Calculated properties

crystal & system & theory & remark & shortest bond from adsorbate I to surface Cu [Å] & shortest bond from adsorbate F to surface Cu [Å] & largest change in I-F bond length on adsorption [Å] \\
\hline
IF5 adsorbed on bare Cu(111) & coverage 1.14 per nm², intact & r2SCAN+rVV10 & partly dissociated, with a bond stretched by over 18% & 2.46 & 2.10 & 0.509 \\